* WMoN2 (space group P-3m1), +1% biaxial strain in the (0001) plane: PBE DOS near EF (about ±0.2 eV) 0.456 states/eV per atom, average band velocity magnitude at EF 7.048 10⁵ m/s, E_strain 4.065 meV per atom, mean in-plane stress (negative in compression) 6.243 GPa
* Li3Au (space group Fm-3m): PBE DOS near EF (about ±0.2 eV) 0.331 states/eV per atom, average band velocity magnitude at EF 7.138 10⁵ m/s
* fluorite-type ZrH2: WC DOS near EF (about ±0.2 eV) 0.466 states/eV per atom, average band velocity magnitude at EF 2.578 10⁵ m/s
* SnMoS2Se2 (space group Cm): rVV10 (remark: doubtful) DOS near EF (about ±0.2 eV) 0.364 states/eV per atom
* B2 HfCo (space group Pm-3m): r2SCAN (remark: not the ground state) DOS near EF (about ±0.2 eV) 0.389 states/eV per atom, average band velocity magnitude at EF 5.717 10⁵ m/s, spin polarization ratio near the Fermi energy 63.48 %, largest local spin magnetic moment μ_spin 1.420 Bohr magnetons
* TiWIn6 (space group C2/m): r2SCAN DOS near EF (about ±0.2 eV) 0.480 states/eV per atom
* GeSi6C (space group Pm): RPBE DOS near EF (about ±0.2 eV) 0.084 states/eV per atom
* L12-ordered Fe3Au: WC DOS near EF (about ±0.2 eV) 0.936 states/eV per atom, spin polarization ratio near the Fermi energy -63.31 %, largest local spin magnetic moment μ_spin 2.509 Bohr magnetons
* VSe2, sheet: LDA DOS near EF (about ±0.2 eV) 0.726 states/eV per atom, spin polarization ratio near the Fermi energy -11.11 %, largest local spin magnetic moment μ_spin 0.276 Bohr magnetons
* Mn2Fe3Co3 (space group Pmm2), +3.6% uniaxial strain along [100]: r2SCAN DOS near EF (about ±0.2 eV) 0.965 states/eV per atom, spin polarization ratio near the Fermi energy -49.75 %, largest local spin magnetic moment μ_spin 2.981 Bohr magnetons
* NbSSe, atomically thin sheet, -0.75% biaxial strain in its plane: WC+SOC DOS near EF (about ±0.2 eV) 0.900 states/eV per atom
* WReSe3Te (space group P3m1): rev-vdW-DF2 DOS near EF (about ±0.2 eV) 0.453 states/eV per atom, Voigt–Reuss–Hill shear modulus 28.42 GPa, Young's modulus E in the Hill approximation 70.21 GPa, elastic stiffness constant C11 140.9 GPa, elastic stiffness constant C12 22.85 GPa, elastic stiffness constant C13 18.21 GPa
* AgCu2Bi (space group F-43m), on the lattice of AgCu2Sn: PBE DOS near EF (about ±0.2 eV) 0.334 states/eV per atom, average band velocity magnitude at EF 7.563 10⁵ m/s
* PtSi (space group P4/nmm): PBEsol DOS near EF (about ±0.2 eV) 0.131 states/eV per atom
* RhBi (space group P63/mmc), on the lattice of PtBi: PBEsol DOS near EF (about ±0.2 eV) 1.021 states/eV per atom, average band velocity magnitude at EF 4.598 10⁵ m/s
* NbMoSSe3 (space group P3m1): rev-vdW-DF2 DOS near EF (about ±0.2 eV) 0.463 states/eV per atom